formula	space group	case	functional	remark	result
wurtzite GaN	P63mc	Pb on Ga's site, charge 0, spin 1/2, about C3v symmetry	DD-PBE0 on HSE06 geometries	-	N↑ − N↓ summed over all Ga atoms 0.03 electrons; N↑ − N↓ summed over all N atoms 0.78 electrons; N↑ − N↓ summed over all Pb atoms 0.19 electrons
polar orthorhombic (Pca21) ZrO2 with Mg on 3.12% of the cation sites and Nb on 6.25% of the cation sites	-	stress-free, one quasi-random Zr29Nb2MgO64 cell, lowest unconstrained path found for polarization reversal in 32 formula units	LDA	not checked against measurements	ferroelectric switching barrier 28.4 meV per formula unit
a shorted capacitor of wurtzite Zn0.67Mg0.33O (0001) between Ti-ended TiC(111) electrodes	-	8 cation planes thick, ordered alloy with zigzag chains of the rarer cation, rock-salt TiC strained to fit the film, single domain	LDA on r2SCAN+rVV10 geometries	the same calculation in r2SCAN+rVV10 missed its lab check; the electrode is strained by up to 6.1%; an interface reacted; carriers spilled into the film in r2SCAN+rVV10, so barriers and fields reflect a pinned band edge, not the interface; includes any change in the interface's bonding	change in the interfacial barrier EC − EF on ferroelectric switching (P away from minus toward the electrode) -0.97 eV
InP	F4̄3m, #216	recoil event initiated on the phosphorus sublattice, one simulation of a primary knock-on atom with 4 bonds to indium, 0 K cell of 144 atoms, launched with 17.2 eV roughly 3° off [1̄1̄1̄] and 3° from head-on toward a bonded neighbor, launch line passing 0.1 Å from the indium atom 2.5 Å ahead	r²SCAN	not checked against measurements	E_stored (relaxed defect configuration) 5.48 eV
polar o-Hf₀.₅Zr₀.₅O₂ with 3.12% of the cations replaced by Zn and 1.56% of the O sites left vacant as compensation	-	biaxially strained (+2%) (111) film, single Zr₁₆Hf₁₅ZnO₆₃ SQS, coherent polarization reversal through the tetragonal structure	r2SCAN+rVV10	the tetragonal structure is distorted	transition-state volume per cation 34.10 Å3; calculated band gap Eg (at the transition state) 4.31 eV
TaC	Fm-3m	Bi on C's site, rich limits set by the pure elements or spontaneous vacancies, ignoring other compounds	r²SCAN	not checked against measurements; may not be converged with the cell's size	dissolution energy of Bi from bulk Bi (Ta-rich) 10.00 eV; dissolution energy of Bi from bulk Bi (C-rich) 10.63 eV
RuO₄ on clean Si₀.₅Ge₀.₅(100), p(2×2) reconstruction with asymmetric (buckled) dimers	-	not dissociated, surface concentration 0.82E14 cm-2	RPBE-D3//r2SCAN+rVV10	the same calculation in r2SCAN+rVV10 missed its lab check; not fully relaxed; partly dissociated, with a bond stretched by over 18%; the gap nearly closes, so it's sensitive to the cell and method; one random arrangement of the alloy; at best metastable, as a reacted form is lower in r2SCAN+rVV10	binding energy to the surface (negative if bound) -4.11 eV
4H-SiC	P63mc	As on Si's site next to a vacancy of Si, on the quasi-cubic site of Si and the quasi-cubic site of Si, net spin 2 μB at charge -1 and 1 μB at charge -2	DD-r2SCAN	the spin is unsure; such values missed their lab check	free-to-bound emission linewidth at 0 K (electron capture in charge state -1) 0.39 eV; PL band width W(0 K) for hole capture by the -2 state 0.38 eV
HfO₂(1̄11) (monoclinic, hydroxylated, 2.3 terminal OH nm⁻² + 2.3 bridging OH nm⁻²)	-	C atom (in C10H24N3W; bonded to 3 H and C; 2.3 Å above the adsorbate-free surface's top heavy atom; one of 3 alike) of the adsorbed product of the step O-H* + W(NtBu)2(NMe2)2 → O-W(NtBu)2(NMe2)* + HNMe2, adsorbed at a surface density of 0.76 × 10¹⁴ per cm²	PBEsol ΔSCF on r2SCAN+rVV10 geometries	not checked against measurements; the product may have lower forms	core-level C 1s binding-energy shift (relative to C bonded to 3 H and C in gaseous W(NtBu)2(NMe2)2) -0.58 eV
amorphous InGaZnO4	-	O atom (neighbours Ga at 1.89 Å (which has 4 O), Zn at 1.93 Å (4 O), In at 2.02 Å (4 O); 3.0 Å from the defect) at an O vacancy with one H 4.1 Å away (charge 0; as H on metal; the missing O was bonded to 2 In, 1 Ga and 1 Zn; the metals nearest to the vacant site are In at 1.9 Å, In at 2.1 Å, Zn at 2.2 Å, Ga at 3.3 Å and Ga at 3.4 Å)	HSE06 on r2SCAN geometries	a learned potential made the glass; it may ionize in a larger cell; this form is never the stable one in HSE06	site-projected s spin magnetisation (PAW sphere) 0.005 electrons; spin-up minus spin-down p occupancy of the atom's PAW sphere 0.051 electrons
tetragonal (P42/nmc) Hf0.5Zr0.5O2 with uncompensated vacancies on 1.56% of the O sites	-	clamped to the polar phase's (111) plane at +2% biaxial strain, in its own lowest orientation, one quasi-random Hf16Zr16O63 cell	HSE06 on r2SCAN+rVV10 geometries	the same calculation in r2SCAN+rVV10 missed its lab check; the tetragonal cell is distorted, and is tetragonal only on average	energy relative to the polar orthorhombic Pca2_1 film 28.1 meV per formula unit
cubic GaP	-	nitrogen atom occupying a phosphorus lattice site neighboring a tellurium atom occupying a phosphorus lattice site, charge +1, Cs symmetry, local vibrational mode: the 3rd highest of 3	r²SCAN	-	Δω_harm (¹⁴N → ¹⁵N at the defect N) -14.5 1/cm
cassiterite (SnO₂)	-	zinc atom occupying a tin lattice site, charge +1, spin 3/2, about Cs symmetry, nucleus: Sn with 6 O at 2.02 to 2.18 Å, 3.7 Å from the atom with the most spin, mean of 2 alike	HSE	a lower, rearranged state exists; the isotropic part lacks core polarization	A(¹¹⁹Sn) principal value (smallest in magnitude) 44.3 MHz; intermediate-magnitude principal value of the ¹¹⁹Sn hyperfine tensor 46.1 MHz; largest-magnitude principal value of the ¹¹⁹Sn hyperfine tensor 51.2 MHz
zircon-type ZrSiO₄	-	phosphorus atom occupying a silicon lattice site neighboring an oxygen monovacancy, charge -3, atom: Zr with 7 O at 2.18 to 2.51 Å and 1 P at 2.40 Å, 2.4 Å from the defect	HSE06 ΔSCF on r2SCAN geometries	such values missed their lab check, which had only other elements	Zr 3d BE shift vs. pristine crystal -2.92 eV
Ta₂AlC	P6₃/mmc, #194	palladium diffusing by the vacancy mechanism, substituting for Al, as a complex with a vacant Al site	r²SCAN	not checked against measurements; activation energies built on it missed their lab check	migration barrier within the (001) plane 0.69 eV; highest saddle-point energy for solute jumps, relative to the most stable solute–vacancy pair 0.69 eV
H_i defect in amorphous In-Ti oxide, cation ratio In:Ti = 5:1	-	155-atom supercell, sample 6	HSE06 (relaxed in HSE06)	a learned potential made the glass; not checked against measurements; the RPA puts such levels lower in energy	position of the (+1/-1) defect level below the bottom of the conduction band (energetically most favourable site for each charge, hydride centres only at -1) -0.96 eV; E_CBM − ε(+1/-1), each charge state in its own ground-state site -0.50 eV
fluorinated (1̄11) surface of monoclinic HfO₂ with 18.3 F atoms per nm²	-	reaction Hf* + 4 F* + pyridine(g) → Hf vacancy + HfF4(py)(g) (py = pyridine) at a top Hf atom (originally bonded to 6 F; already out on the surface, 6.3 Å from its lattice site), rebuilt surface, 1.31 nm² simulation cell	r2SCAN+rVV10	not checked against measurements; the surface has many rebuilt forms, and lower ones may exist; the surface is metastable, as it has a lower form	overall reaction energy per atom removed 1.39 eV
amorphous indium gallium zinc oxide with an atomic ratio of In:Ga:Zn = 1:1:2	-	O atom (bonded to 2 In and 1 Zn; 3.90 Å from the defect) at interstitial H (charge -1; as a hydroxyl; nearest metals Zn at 2.4 Å, In at 2.6 Å, In at 2.7 Å, Ga at 2.9 Å and Zn at 2.9 Å)	r²SCAN	not checked against measurements; a learned potential made the glass; it may ionize in a larger cell; metals trap two of the electrons, and in HSE06 such forms are almost never as stable as charge +1; includes a lasting rearrangement of the glass; without the cell's charged background, about 0.2 eV higher per unit of positive charge; with the core hole its sign may differ	ΔEB(O 1s, initial state) with respect to the pristine-film O average -0.23 eV; initial-state chemical shift of the O 1s XPS binding energy from the same atom's defect-free value 0.04 eV
Ni on the Si sublattice at the (113) twin in C54 TiSi₂	-	1.4 solute atoms nm⁻², cell setting with a shortest and c longest	RPBE	not checked against measurements	most-stable-site segregation energy, bulk TiSi₂ same-site reference, negative when bound -1.97 eV
Zn₂SnO₄ (P₄₁₂₂) with Ta at 3.1×10²¹ cm⁻³ on 25% of Sn sites	-	neutral dopants on a regular lattice, r2SCAN cell of the dopant-free crystal, SOC off	r²SCAN	the same calculation in HSE06 missed its lab check	rigid-band blue shift of the absorption edge of the undoped host at the same electron density 1.912 eV; optical effective mass of the undoped host in the rigid-band approximation at the same electron concentration 0.591 mₑ; unscreened plasmon energy of the undoped host at matched electron density in the rigid-band approximation (RBA) 2.68 eV
gas-phase protolysis Co(acac)2 + (CH3)2NNH2 → Co(CH3N(CH3)NH)(acac) + Hacac	-	Hacac: acetylacetone (enol), acac: acetylacetonate	ωB97X-D3(BJ)	-	r(Co–O) of the reacting bond in the first reactant 1.95 angstrom; MBO(Co–O) for the reacting bond in the first reactant 0.97; atomic charge of Co in the first reactant from Hirshfeld population analysis 0.43 e; R_H–N (reacting bond in reactant 2) 1.01 angstrom; MBO(H–N) for the reacting bond in the second reactant 0.99
bixbyite In2O3	Ia-3	Mg on In's site next to a vacancy of In, on the In site with 6 O neighbours at a mean 2.18 Å and the In site with 6 O neighbours at a mean 2.19 Å, net spin 3 μB at charge +1 and 2 μB at charge 0	r²SCAN	the same atoms are lower as another defect; such energies were too low in their lab check	vertical optical emission energy, conduction band to defect, charge +1 before capture 0.98 eV
surface reaction SiCl₂F₂_ads → SiClF₂_ads + Cl_ads on CoSi₂(110), Co/Si termination	-	-	harmonic transition-state theory on rev-vdW-DF2	this method missed its lab check on barriers	log10 k_fwd (s⁻¹) at 200 °C 6.1; log10 k_fwd (s⁻¹) at 300 °C 7.1; log10 k_fwd (s⁻¹) at 400 °C 7.8; 300 °C reverse rate constant per site at unit coverages, log10(k/s⁻¹) 0.1; log₁₀ of the surface reaction probability per collision from the gas phase at 300 °C -6.3
insertion channel of the gas-phase SiHCl + GeH₄ reaction leading to GeH₃SiH₂Cl	-	-	PBE0-D3(BJ)//ωB97X-D3(BJ)	-	molar reaction enthalpy ΔrH at T = 298 K -213.1 kJ/mol